Computed values

formula  space group  case  method  remark  result
Y3CBi  P63/mmc  (10-10) surface, 17.5 Å film  HSEsol  -  near-Fermi-level density of states (DOS, window half-width ≈ 0.2 eV) 0.723 states/eV per atom
RbAgGaF6  C2  -  GGA-PBEsol  -  atomic volume 18 A^3/atom
MgLa2N2  I4/mmm  (100) surface, 9.3 Å film  r²SCAN  -  near-Fermi-level density of states (DOS, window half-width ≈ 0.2 eV) 0.477 states/eV per atom
Pt2AgSn4  R-3m, no. 166  Sb-on-Sn substitution (Sb_Sn) (4-fold site), 1/16 substitution  rev-vdW-DF2  doubtful: it includes the strain energy of another functional's geometry  substitutional energy 0.3 eV
clinopyroxene CaZnGe2O6  C2/c, no. 15  (001) surface plane, d_slab = 10.5 Å  r²SCAN  -  ionization energy 6.5 eV
ordered Hf0.5Zr0.5TiAs  Cmcm, no. 63  -  HSE  -  formation energy -1.1 eV/atom
Cd5Zn2S6Se  R3m, no. 160  neutral Se interstitial (Se_i), 42 atoms/cell  HSE  -  calculated largest energy gap near the Fermi level 1.202 eV; calculated highest occupied to lowest unoccupied eigenvalue gap 1.202 eV
TaWGeSi3  P4mm  Nb substituting for W, 1 in 4  GGA-PBEsol  -  substitutional energy -0.7 eV